DFT results

- the reaction AlH2I* → AlH2* + I* on Al-terminated NiAl(100): optB88-vdW//rev-vdW-DF2 (remark: this method puts whole depositions too far uphill) ΔE_rxn (species adsorbed separately) -0.33 eV
- single Ir_Al defect 5.4 Å beneath the Al-terminated Al3Ti(110) surface: RPBE on rescaled rev-vdW-DF2 geometries (remark: the same calculation in rev-vdW-DF2 missed its lab check on pure metals) substitution energy E_sub (Ir on the Al site, elemental solid reference states) -0.48 eV
- ordered In0.75Al0.25As (No. 215), platinum at the aluminum position (Pt_Al), chemically ordered alloy: HSE06 hybrid DFT (remark: a lower state may be missing) zero-phonon line (ZPL) for electron capture at q = +1 0.69 eV, lattice relaxation energy for electron capture by the +1 charge state 0.12 eV, avg. phonon energy (e⁻ capture at q = +1) 21 meV, lower bound on the HR factor for electron capture at charge +1 5.4, configuration-coordinate crossing-point barrier for electron capture by the +1 charge state 0.71 eV, emission maximum assuming radiative electron capture by a center of charge +1 0.57 eV
- amorphous Ga-Zn oxide (Ga:Zn = 1:5), O atom (bonded to 1 Ga and 3 Zn at 1.83 to 2.34 Å), defect-free, quenched sample 4: HSE06 on r²SCAN geometries (remark: such values missed their lab check; a learned potential made the glass) ¹⁷O quadrupole coupling C_Q (eQV_zz/h) 3.50 MHz
- β-Ga2O3, molybdenum at the gallium position (Mo_Ga), charge +2, spin 1/2, on the Ga site with 6 O at a mean 2.00 Å, about Cs symmetry, nucleus: Ga with 4 O at 1.81 to 1.89 Å, 3.37 Å from the atom with the most spin, mean of 2 alike: DD-PBE0 on HSE06 geometries ⁶⁹Ga quadrupole coupling constant 26.8 MHz, local spin population from Voronoi analysis 0.007 electrons
- intermediate in the aqueous cleavage of the Si-N bond of Si(CH3)(OH)2-NHSiH3 (a cluster model of SiCN) by HF with H3PO4, 3 further explicit waters, etchant at 1 mol/L, its parts already together, associative path; at this point: adduct: B3LYP-D4/C-PCM Si–N distance to the leaving group 2.004 Å, Si-F bond length (entering group) 1.752 Å, entering group–reaction centre–leaving group bond angle 170 °
- wurtzite ZnO (No. 186), iridium at the zinc position (Ir_Zn), total magnetic moment 1 μB for q = +2 and 2 μB for q = +1: DD-r²SCAN (remark: such values missed their lab check) vertical transition energy for radiative electron capture, initial charge state +2 0.42 eV, vertical electron photoionization energy of the defect in charge state +1 2.64 eV, vertical photoluminescence energy for hole capture at charge +1 0.71 eV, vertical optical ionization energy, hole to the valence band, initial charge state +2 2.93 eV
- bare Pt(111), surface Pt atom (bonded to 9 Pt, and to Ga of the adsorbate; 0.1 Å above the adsorbate-free surface's top heavy atom; one of 3 alike) beside reacted GaMe3 (split into CH3Ga (on Pt) and 2 × CH3 (on Pt)), coverage 0.94 per nm²: PBEsol ΔSCF on r²SCAN+rVV10 geometries (remark: its lab check passed, but had no case like this; other products may be lower) Pt 4f7/2 BE (vs. EF, one-point calibration to experiment) 71.01 eV, XPS chemical shift of Pt 4f7/2 from the substrate component -0.05 eV
- GeSe2 (amorphous), reaction Se-Se + HBr → Se-Br + H-Se of one molecule with one Se-Se bond, at one 2.36 Å bond picked as typical, with the attacked Se bonded to 1 Ge and 1 Se, and the leaving Se to 1 Se and 1 Ge at an angle of 101° to the bond: r²SCAN+rVV10 (remark: barely checked against measurements; a learned potential made the glass; other bonds change too; probably about 0.2 eV too low, to judge by coupled cluster on molecules) reaction barrier measured from the free molecule and the empty glass 1.04 eV, activation barrier ΔE‡ referenced to the molecule's most stable precursor state at the bond 1.29 eV
- reaction in which aqueous peracetic acid oxidizes the germanium–hydrogen bond of the Ge(GeH3)(SiH3)2-H cluster model for SiGe, etchant conc. 1 M, single-step oxidation, 3 added explicit H₂O: ωB97M-V/C-PCM//B3LYP-D4 (remark: this method missed its lab check) Gibbs free energy of association of the separated reactants into the reactant complex at 25 °C 36.6 kJ/mol, Gibbs free energy of the product complex relative to the separated reactants at 25 °C -322.5 kJ/mol
- La2O3 (amorphous), reaction La-O + H2 → La-H + H-O of one molecule with one La-O bond, minimum encountered when sampling such bonds: PBE0-D3(BJ) on r²SCAN+rVV10 geometries (remark: the same calculation in r2SCAN+rVV10 missed its lab check on reaction energies; a learned potential made the glass; the search is unsure in glasses with a metal; the attacked bond doesn't fully break) energy of reaction from the separated gas molecule and glass, negative when energetically favored -1.05 eV
- non-crystalline In-Zn oxide of metal composition In:Zn = 5:1, H atom (of a hydroxyl; nearest O at 0.969 and 2.11 Å; its O has Zn at 2.04 Å (which has 4 O), In at 2.25 Å (6 O), In at 2.37 Å (6 O)) at interstitial H (charge +1; as a hydroxyl; nearest metals Zn at 2.3 Å, Zn at 2.3 Å, In at 2.5 Å, In at 2.6 Å and In at 2.7 Å): r2SCAN meta-GGA (remark: such values missed their lab check, which had only other elements; a learned potential made the glass) ²H quadrupole coupling constant C_Q 0.289 MHz, EFG tensor asymmetry 0.05
- AlN(10-10) with coadsorbed OH and H, one on each first-layer Al and N atom, respectively, Ti atom (bonded to 4 Cl, and to 2 O of the surface) of intact adsorbed TiCl4, surface coverage 1.08 nm⁻²: r²SCAN ΔSCF on r²SCAN+rVV10 geometries (remark: not checked against measurements; the surface is metastable, as it has a lower form; less sure, as electrons probably drifted into a level that the hole pulls down; less sure for a transition metal in a compound) titanium 2p3/2 core-electron binding energy shift (ΔCEBE) from Ti bonded to 4 Cl in gaseous TiCl4 -1.84 eV, core-hole screening part of the Ti 2p3/2 CLS relative to Ti coordinated to 4 Cl in an isolated TiCl4 molecule -1.29 eV
- HI adsorbed on Rh(111) with a precoverage of 9.9 CO nm⁻², simulation cell of 1.01 nm² in the surface plane: optB88-vdW//rev-vdW-DF2 (remark: the same calculation in rev-vdW-DF2 missed its lab check on clean surfaces; the layer rearranges into a higher form than its reference, and a lower one may exist; an adsorbed state may be short-lived) change in adsorption energy relative to the clean surface (positive = weaker binding) 0.33 eV
- F diffusion along the coincidence interface of Ru(0001) with Si-terminated 3C-SiC(111), near-coincidence 4:3 cell, rotated through 30°, SiC layer under 1.4% and 1.4% in-plane strain: RPBE (remark: the same calculation in r2SCAN missed its lab check; an idealized interface; not relaxed in its magnetic state) minimum activation energy over directions, referenced to bulk diffusion -0.17 eV, activation enthalpy of s·δ·Dgb relative to volume diffusion, lowest-energy direction -3.07 eV
- the aqueous cleavage of the Si-Ge bond of Si(OH)2-Ge on an edge of a ten-atom cage cut from silicon and capped with H, as on a (100) face, with Si elsewhere (a cluster model of SiGe) by HF, 3 further explicit waters, etchant at 1 mol/L, associative path: r²SCAN-D4/SMD//B3LYP-D4 (remark: this method missed its lab check) Gibbs free energy of association of the separated reactants into the reactant complex at 25 °C 11.4 kJ/mol, ΔG‡(TS1) vs. separated reactants (Si–F formation + H transfer, 25 °C) 47.5 kJ/mol, ΔG for forming the first intermediate, an adduct, from the separate reactants at 25 °C 34.3 kJ/mol, Gibbs free energy of the second intermediate (bond cleaved, new group on the central atom) relative to the separated reactants at 25 °C 20.6 kJ/mol, Gibbs free energy change at 25 °C from the separated reactants to the third transition state (2 H transfers) 20.3 kJ/mol, Gibbs free energy of the product complex relative to the separated reactants at 25 °C -71.5 kJ/mol